ordered Hf0.5Zr0.5, film, in (11-20) orientation,, ca. 10 Å thick, outermost hafnium exchanged for gallium / AM05 / work function: 3.27 eV
tetragonal ordered CoGa0.5Al0.5 [P4/mmm, tetragonal], (110) slab, 8.0 Å thick film / revPBE / work function: 4.74 eV
HfTiC2 [R-3m], (10-10) surface, 5.5 Å film / r²SCAN / work function: 4.01 eV
orthorhombic ZrCoH3 [Cmcm, orthorhombic], (010) slab, 10.3 Å thick film / PBEsol / work function: 4.82 eV